According to DFT-PBEsol, YFe2NiGa4 (R-3m) has a lowest Γ-point phonon frequency excluding acoustic modes (imaginary reported as negative) of 104.1 cm^-1.

At the EAM (force field) level, rhombohedral Co$_{2}$Pt$_{3}$Ni$_{2}$ (R3m) shows a lowest Γ-point phonon frequency excluding acoustic modes (imaginary reported as negative) of 38.93 cm^-1.

According to rVV10, triclinic C$_{20}$H$_{13}$Br$_{2}$Sb (P-1) (remark: doubtful: it relaxed to a cell whose proportions differ from the given one's by over 8%) has a lowest Γ-point phonon frequency excluding acoustic modes (imaginary reported as negative) of 24.69 cm^-1.

At the MACE-MPA-0 (machine-learned potential) level, tetragonal YCoFeGe$_{2}$ (I-4m2) shows a lowest Γ-point phonon frequency excluding acoustic modes (imaginary reported as negative) of 91.89 cm^-1.

At the PET-OMat-S+D3(BJ) (machine-learned potential) level, CsKS (Pnma) shows a lowest Γ-point phonon frequency excluding acoustic modes (imaginary reported as negative) of 42.95 cm^-1.

At the MACE-MPA-0 (machine-learned potential) level, Hf6GaAs2 (P3) shows a lowest Γ-point phonon frequency excluding acoustic modes (imaginary reported as negative) of 62.39 cm^-1.

According to DFT-PBEsol, cubic LaCu$_{5}$ (F-43m) has a lowest Γ-point phonon frequency excluding acoustic modes (imaginary reported as negative) of 88.80 cm^-1.

At the PET-OMat-S (machine-learned potential) level, orthorhombic TaSi$_{5}$Ge$_{6}$ (C222) shows a lowest Γ-point phonon frequency excluding acoustic modes (imaginary reported as negative) of 66.28 cm^-1.

At the HSE06+D3(BJ) level, monoclinic C$_{24}$H$_{16}$S$_{2}$ (P2$_{1}$) (at 1 GPa) (remark: doubtful: the cell isn't fully relaxed) shows a lowest Γ-point phonon frequency excluding acoustic modes (imaginary reported as negative) of -67.75 cm^-1.

According to MACE-MPA-0 (machine-learned potential), tetragonal FeRh$_{4}$In$_{5}$ (P4/mmm) has a lowest Γ-point phonon frequency excluding acoustic modes (imaginary reported as negative) of 51.12 cm^-1.

At the SevenNet-l3i5 (machine-learned potential) level, orthorhombic Ga$_{5}$N$_{3}$O$_{3}$ (Pmm2) shows a lowest Γ-point phonon frequency excluding acoustic modes (imaginary reported as negative) of 65.55 cm^-1.

At the DFT-PBEsol level, monoclinic CdHfNbC (P2/m) shows a lowest Γ-point phonon frequency excluding acoustic modes (imaginary reported as negative) of 62.41 cm^-1.

At the PET-OMAD-S (machine-learned potential) level, orthorhombic InAl$_{6}$P$_{2}$As$_{5}$ (Imm2) shows a lowest Γ-point phonon frequency excluding acoustic modes (imaginary reported as negative) of 45.71 cm^-1.

According to MEAM (force field), tetragonal Fe$_{3}$Co$_{4}$ (I4/mmm) has a lowest Γ-point phonon frequency excluding acoustic modes (imaginary reported as negative) of 137.2 cm^-1.

At the PET-OMat-S (machine-learned potential) level, Rh7Cd (Fm-3m) shows a lowest Γ-point phonon frequency excluding acoustic modes (imaginary reported as negative) of 88.42 cm^-1.

According to DFT-PBEsol, cubic Pt$_{7}$Pd (Fm-3m) has a lowest Γ-point phonon frequency excluding acoustic modes (imaginary reported as negative) of 95.29 cm^-1.

At the PET-MAD-S 1.6 (machine-learned potential) level, orthorhombic ScGaGe (Cmcm) shows a lowest Γ-point phonon frequency excluding acoustic modes (imaginary reported as negative) of 88.03 cm^-1.

At the GAM level, orthorhombic ordered Ga$_{0.25}$Al$_{0.75}$P (Pmm2) (+1.5% (100) biaxial strain, out-of-plane dimension fixed) shows a lowest Γ-point phonon frequency excluding acoustic modes (imaginary reported as negative) of 115.3 cm^-1, an average high-frequency dielectric constant of 7.892 and a directionally averaged long-wavelength refractive index of 2.809.

At the rVV10 level, orthorhombic V$_{2}$TiWS$_{8}$ (Pmm2) shows a lowest Γ-point phonon frequency excluding acoustic modes (imaginary reported as negative) of 24.86 cm^-1.

According to PET-OMat-S (machine-learned potential), rhombohedral CsRhS$_{2}$ (R-3m) has a lowest Γ-point phonon frequency excluding acoustic modes (imaginary reported as negative) of 60.01 cm^-1.

According to DFT-PBEsol, orthorhombic Pt$_{3}$FeNi$_{4}$ (Pmm2) has a lowest Γ-point phonon frequency excluding acoustic modes (imaginary reported as negative) of 52.20 cm^-1.

According to DFT (r2SCAN), orthorhombic Sr$_{2}$PbSb$_{2}$ (Cmc2$_{1}$) has a lowest Γ-point phonon frequency excluding acoustic modes (imaginary reported as negative) of 39.01 cm^-1.

According to DFT-PBEsol, tetragonal LaIr$_{2}$AsSi (I4mm) has a lowest Γ-point phonon frequency excluding acoustic modes (imaginary reported as negative) of 96.02 cm^-1.

At the SevenNet-l3i5 (machine-learned potential) level, tetragonal LaCoSb (I4$_{1}$md) (remark: doubtful: it relaxed to a cell whose proportions differ from the given one's by over 8%) shows a lowest Γ-point phonon frequency excluding acoustic modes (imaginary reported as negative) of 32.67 cm^-1.